1. chalcopyrite copper aluminum disulfide, Fe_Al defect, 1 out of 8: PBEsol+U net spin moment of the cell 5.001 μB, largest spin moment on one atom 3.825 μB